Computed values

[r2SCAN+rVV10] In4SbAs3 [P-43m], dilute La solute (remark: it replaces In): solution enthalpy at the solid solubility limit = 1.77 eV, volume change = 9.2 Å³ per solute atom
[r²SCAN] Ta3S2 [Aem2], dilute Si solute (remark: it replaces Ta): solution enthalpy at the solid solubility limit = 1.07 eV, volume change = -7.9 Å³ per solute atom
[r²SCAN] BaMg2Ge2 [I4/mmm], dilute B solute on Ge's site: solution enthalpy at the solid solubility limit = 2.20 eV, volume change = -16.2 Å³ per solute atom
[r²SCAN] dinickel boride [I4/mcm], dilute Si impurity (remark: it replaces B): solution enthalpy at the solid solubility limit = 0.67 eV, volume change = 7.5 Å³ per solute atom
[r²SCAN] L12 Mn3Ir [Pm-3m], dilute Cr impurity (remark: it replaces Mn): solution enthalpy at the solid solubility limit = 0.08 eV, volume change = 0.3 Å³ per solute atom, impurity moment μ_imp = -3.1 Bohr magnetons
[r2SCAN+rVV10] cubic antiperovskite Ba3SnO, dilute Si impurity (remark: it replaces Sn): solution enthalpy at the solid solubility limit = 0.20 eV, volume change = -8.8 Å³ per solute atom, strongest solute–vacancy binding energy among neighboring sites = 0.17 eV
[r²SCAN] Nb3B2 [P4/mbm], dilute Si solute (remark: it replaces B): solution enthalpy at the solid solubility limit = 0.88 eV, volume change = 8.4 Å³ per solute atom
[r2SCAN+rVV10] tantalum iridium telluride [Pmn21], dilute Sr impurity (remark: it replaces Te): solution enthalpy at the solid solubility limit = 2.15 eV, volume change = -1.6 Å³ per solute atom
[r²SCAN] NaCl-type erbium phosphide, dilute Al impurity (remark: it replaces Er): solution enthalpy at the solid solubility limit = 1.83 eV, volume change = -9.7 Å³ per solute atom
[r²SCAN] L12 TiAl3 [Pm-3m], dilute Rh solute (remark: it replaces Al): solution enthalpy at the solid solubility limit = -0.35 eV, volume change = -3.8 Å³ per solute atom
[r²SCAN] Co4Pt5 [I4/mmm], dilute Al solute (remark: it replaces Co): solution enthalpy at the solid solubility limit = 0.38 eV, volume change = 3.4 Å³ per solute atom
[r²SCAN] V2IrB2 [Pnnm], dilute Cr impurity (remark: it replaces V): solution enthalpy at the solid solubility limit = 0.06 eV, volume change = -0.4 Å³ per solute atom, impurity moment μ_imp = 1.6 Bohr magnetons
[r²SCAN] B2 RhAl [Pm-3m], dilute Sr solute (remark: it replaces Al): solution enthalpy at the solid solubility limit = 2.45 eV, volume change = 15.6 Å³ per solute atom
[r²SCAN] EuCo2As2 [I4/mmm], dilute Al impurity (remark: it replaces As): solution enthalpy at the solid solubility limit = 1.40 eV, volume change = 0.3 Å³ per solute atom
[r²SCAN] Ta3GaC2 [P63/mmc], dilute P solute (remark: it replaces Ga): solution enthalpy at the solid solubility limit = 1.68 eV, volume change = -3.2 Å³ per solute atom
[r²SCAN] tetragonal pentamolybdenum trisilicide [I4/mcm], dilute Mg impurity (remark: it replaces Mo): solution enthalpy at the solid solubility limit = 0.66 eV, volume change = 2.3 Å³ per solute atom